Crystal; System; Method; Arsenic-75 quadrupolar coupling constant CQ [MHz]; Voronoi atomic spin population ρ [electrons]
GaAs; Ta(Ga), charge +1, spin 1/2, about D2d symmetry, nucleus: As with 3 Ga at 2.48 to 2.50 Å and 1 Ta at 2.50 Å, 2.5 Å from the atom with the most spin, mean of 4 alike; PBEsol on HSE06 geometries; -77.5; 0.016